Simulation summary

PBEsol predicts that SnGeSi [P3m1, No. 156] (remark: doubtful) has a mean density of states in a window of roughly ±0.2 eV centred on E$_{F}$ of 0.045 states/eV per atom.
PBEsol predicts that a (0001)-oriented slab of intermetallic Mg$_{3}$Sn (approximately 13 Å thick, with In on the outermost Mg sites) (remark: doubtful) has a mean density of states in a window of roughly ±0.2 eV centred on E$_{F}$ of 0.452 states/eV per atom.
r2SCAN+rVV10 predicts that the (001) facet of tantalum niobium silicide Ta$_{2}$NbSi$_{6}$ [C222, No. 21] (13.2 Å thin film) has a mean density of states in a window of roughly ±0.2 eV centred on E$_{F}$ of 0.634 states/eV per atom.
r2SCAN+D3(BJ)-ATM gives B20 BeAu (001) (4.7 Å thin film) a mean density of states in a window of roughly ±0.2 eV centred on E$_{F}$ of 0.359 states/eV per atom.
PBEsol gives intermetallic MoAl$_{5}$ (10$\bar{1}$0) [P6$_{3}$22, No. 182] (4.3 Å thin film) a mean density of states in a window of roughly ±0.2 eV centred on E$_{F}$ of 0.686 states/eV per atom.
PBE+D3(BJ) predicts that a sheet of SbGaSe2Te [Cm] (2 layers) (remark: doubtful) has a mean density of states in a window of roughly ±0.2 eV centred on E$_{F}$ of 0.160 states/eV per atom.
optB88-vdW gives intermetallic PdAuSn$_{8}$ [C222, No. 21] a mean density of states in a window of roughly ±0.2 eV centred on E$_{F}$ of 0.392 states/eV per atom.
LDA gives a 2D sheet of niobium diselenide [P6$_{3}$/mmc, No. 194] (3-layer) a mean density of states in a window of roughly ±0.2 eV centred on E$_{F}$ of 0.620 states/eV per atom.
PBE gives AgGaO2 [P3m1] (remark: doubtful) a mean density of states in a window of roughly ±0.2 eV centred on E$_{F}$ of 0.157 states/eV per atom.
PBEsol gives intermetallic ZrNb$_{3}$ [Cmmm, No. 65] a mean density of states in a window of roughly ±0.2 eV centred on E$_{F}$ of 1.595 states/eV per atom and a mean magnitude of the group velocity on the Fermi surface of 3.599 10⁵ m/s.
rev-vdW-DF2 predicts that intermetallic Li$_{2}$AgCd [F$\bar{4}$3m, No. 216] has a mean density of states in a window of roughly ±0.2 eV centred on E$_{F}$ of 0.350 states/eV per atom and a mean magnitude of the group velocity on the Fermi surface of 9.647 10⁵ m/s.
r2SCAN gives the (100) surface of Ti2Cu [I4/mmm] (4.3 Å film) a mean density of states in a window of roughly ±0.2 eV centred on E$_{F}$ of 1.312 states/eV per atom.
PBEsol gives intermetallic YGa$_{2}$ (11$\bar{2}$0) [P6/mmm, No. 191] (10.6 Å thin film) a mean density of states in a window of roughly ±0.2 eV centred on E$_{F}$ of 0.716 states/eV per atom.
PBE predicts that intermetallic MgZr$_{2}$TiBi$_{2}$ (100) [Immm, No. 71] (4.2 Å thin film) has a mean density of states in a window of roughly ±0.2 eV centred on E$_{F}$ of 1.220 states/eV per atom.
LDA gives HfZrSe2Te2 [P2/m] a mean density of states in a window of roughly ±0.2 eV centred on E$_{F}$ of 0.228 states/eV per atom.
PBE gives a (100)-oriented slab of vanadium dioxide (approximately 11 Å thick, with Se on the outermost O sites) a mean density of states in a window of roughly ±0.2 eV centred on E$_{F}$ of 0.443 states/eV per atom, a spin polarization near E$_{F}$ of 75.03 % and a maximum site-projected spin moment of 0.892 μB.